Simulation summary

Task: estimate the r2SCAN meta-GGA result for FE-phase ZrO$_{2}$ (Pca21) with [La] = 6.25% of cation sites, compensating [V_O] = 1.56% of O sites and the dopants filling consecutive cation c-planes one by one (stress-free, Zr30La2O63 cell) (remark: not checked against measurements).
Answer: cell length a 5.300 Å, b-axis lattice parameter 5.115 Å and c lattice parameter 5.139 Å